Calculated properties

| Crystal | Symmetry | Functional | Remark | Result |
|---|---|---|---|---|
| Cr5 Ga2 Ti1 | P4̄m2 | DFT (r2SCAN) | - | volume 12 Å³/atom |
| Al1 As3 Ga4 N2 | Imm2 | AK13 | doubtful | direction-averaged hole mass m_h (harmonic mean) 0.230 mₑ |